Simulation summary

Formula & Space group & Case & Functional & Strain-induced change in total energy [meV per atom] & Uniaxial stress σ (positive in tension) [GPa] \\
\hline
orthorhombic ordered InAs$_{0.125}$P$_{0.125}$Sb$_{0.75}$ & No. 44 & +0.75% uniaxial strain along [100] & PET-OMAD-S (machine-learned potential) & 0.327 & 0.423 \\